| Compound | Symmetry | Case | Functional | Remark | Result |
|---|---|---|---|---|---|
| amorphous InGaZnO₄ | - | O atom (bonded to 2 In and 2 Ga; 2.67 Å from the defect) at an O vacancy holding one H (charge -1; as H on metal; the missing O was bonded to 1 In, 1 Ga and 1 Zn; nearest metals In at 1.9 Å, Ga at 2.1 Å, Zn at 2.1 Å, Ga at 2.8 Å and Ga at 3.2 Å) | HSE06 on r2SCAN geometries | such values missed their lab check; a learned potential made the glass; it may ionize in a larger cell; metals trap two of the electrons, and in HSE06 such forms are almost never as stable as charge +1 | NQCC C_Q for ¹⁷O 2.65 MHz |
| Al₂O₃ | #167 | corundum-type structure, in tension along [10-1-1], other stresses relaxed | RPBE | - | true stress at 1% tensile strain 3.04 GPa; true stress at 2.5% tensile strain 7.04 GPa; true stress at 5% tensile strain 12.1 GPa; true stress at 7.5% tensile strain 15.0 GPa; true stress at 8.8% tensile strain 15.4 GPa; true stress at 9.4% tensile strain 15.4 GPa |
| short-circuited ZrN(111)/Al₀.₇₅Sc₀.₂₅N(0001)/ZrN(111) capacitor with a wurtzite film and N-terminated electrodes | - | 8 cation planes thick, ordered alloy with zigzag chains of the rarer cation, rock-salt ZrN strained to fit the film, single domain | r2SCAN+rVV10 | not checked against measurements | second in-plane principal strain ε2 of the electrode lattice-matched to the film (tension positive) -0.9 %; upper principal value of the electrode's lattice-mismatch strain when fitted to the film (positive if stretched) -0.2 % |
| amorphous In-Ga-O (In:Ga = 1:5) containing one interstitial O₂ molecule | - | charge -1, as a superoxide ion, with O bonded to Ga at 2.02 Å, and O bonded to Ga at 2.26 Å | r2SCAN meta-GGA | a learned potential made the glass | length of the O-O bond 1.320 Å; maximum harmonic wavenumber ν̃_max of the defect atoms, host held fixed 1192 cm⁻¹; mean Bader charge on those oxygen atoms -0.41 e |
| amorphous indium gallium zinc oxide with an atomic ratio of In:Ga:Zn = 2:1:1 | - | O atom (bonded to 2 In and 1 Zn; 3.07 Å from the defect) at an O vacancy (charge +2; the missing O was bonded to 2 In and 1 Ga; nearest metals In at 2.2 Å, Ga at 2.7 Å, Zn at 2.7 Å, In at 2.7 Å and Zn at 3.0 Å) | LAK on r2SCAN geometries | such values missed their lab check; a learned potential made the glass; the sign means little, as η is near 1 | NQCC C_Q for ¹⁷O -5.49 MHz |
| an isolated pair of neutral Cu and Ru atoms | - | lowest electronic state found, relative to the separate atoms | scalar-relativistic Hartree-Fock | not checked against measurements | interaction energy ΔE_int at 0.7 Å 567.8 eV; interaction energy ΔE_int at 0.8 Å 328.2 eV; interaction energy ΔE_int at 0.9 Å 199.2 eV; interaction energy ΔE_int at 1 Å 124.8 eV; interaction energy ΔE_int at 1.1 Å 79.61 eV; interaction energy ΔE_int at 1.2 Å 51.55 eV |
| HfO₂(-111) (monoclinic, fluorinated, F coverage 18.3 nm⁻²) | - | O atom (bonded to Mo) of intact adsorbed MoO2Cl2, coverage 0.76 per nm² | PBEsol ΔSCF on r2SCAN+rVV10 geometries | its lab check passed, but had no case like this; the surface is metastable, as it has a lower form; a bond of the surface opens | O 1s BE (vs. E_vac of the adsorbate-free surface, one-point calibration to experiment) 538.53 eV; O 1s binding energy shift relative to the substrate peak 0.70 eV |
| scission of surface-bound CHCHCHCHCHCHCC into surface-bound CHCHCHCC and CHCHCH on Cu(111) | - | - | RPBE//rev-vdW-DF2 | not checked against measurements | ΔrE for separately adsorbed species 0.93 eV |
| scission of surface-bound W(C₂H₅)F₃ into surface-bound WF₃ and C₂H₅ on W(110) | - | - | harmonic transition-state theory on r2SCAN+rVV10//rev-vdW-DF2 | the same calculation in rev-vdW-DF2 missed its lab check on barriers | decadic logarithm of the forward rate coefficient in s⁻¹ at 200 °C 7.2; decadic logarithm of the forward rate coefficient in s⁻¹ at 300 °C 8.2; decadic logarithm of the forward rate coefficient in s⁻¹ at 400 °C 9.0; log10 of the reverse rate coefficient in s⁻¹ per surface site at 300 °C, for unit coverages of the reacting species 3.0 |
| Th at the Σ3 symmetric tilt boundary with (112) boundary plane and [1-10] tilt axis in fcc Ir | - | one solute atom per 0.72 nm² | RPBE | the same calculation in r2SCAN missed its lab check | segregation energy at the most stable site, relative to a substitutional site in bulk Ir (negative = favorable segregation) -1.73 eV |
| amorphous indium gallium zinc oxide with an atomic ratio of In:Ga:Zn = 2:3:1 | - | O atom (neighbours Ga at 1.79 Å (which has 4 O), Ga at 2.00 Å (5 O), In at 2.13 Å (5 O); 2.48 Å from the defect) at interstitial H (charge -1; as H on metal; nearest metals Ga at 1.8 Å, In at 2.0 Å, Ga at 2.8 Å, Ga at 3.0 Å and Ga at 3.2 Å) | r2SCAN ΔSCF | not checked against measurements; a learned potential made the glass; usually not the lowest form at this charge; without the cell's charged background, about 0.2 eV higher per unit of positive charge | O 1s core-level shift (CLS) from the mean O binding energy in the pristine film -0.47 eV |
| diamond cubic Si | - | As_Si-Cᵢ, net spin 0 μB at charge +1 and 1 μB at charge 0, in a metastable form at charge 0 | HSE06 hybrid DFT | - | trap level Et − Ev (0/+) 0.75 eV; trap depth Ec − Et (0/+) 0.39 eV |